* GaP (space group F-43m), recoiling P atom, bonded to 4 Ga, 144-atom cell at 0 K, kicked about 3° off [-1-1-1], 3° from pointing at a bonded neighbour, on a line that passes 0.1 Å from the Ga atom 2.4 Å ahead, one trajectory after a recoil of 14.3 eV: r2SCAN molecular dynamics (remark: the pseudopotentials are a few % off in the closest collision) E_pot(t = 433.7 fs) − E_pot(perfect crystal) 9.78 eV, E_pot(t = 651.13 fs) − E_pot(perfect crystal) 9.29 eV
* tungsten diselenide, Se recoil, 2H polytype, bonded to 3 W, 168-atom cell at 0 K, r2SCAN+rVV10 lattice, recoil about 3° off [11-20] and 47° from a bonded neighbour, impact parameter 0.2 Å to the Se atom 3.3 Å ahead, single trajectory at 29.7 eV recoil energy: r2SCAN molecular dynamics E_pot(t = 60.79 fs) − E_pot(perfect crystal) 16.31 eV, E_pot(t = 91.85 fs) − E_pot(perfect crystal) 20.90 eV, E_pot(t = 141.93 fs) − E_pot(perfect crystal) 23.43 eV, E_pot(t = 206.41 fs) − E_pot(perfect crystal) 18.80 eV, E_pot(t = 308.83 fs) − E_pot(perfect crystal) 18.34 eV, E_pot(t = 465.91 fs) − E_pot(perfect crystal) 18.49 eV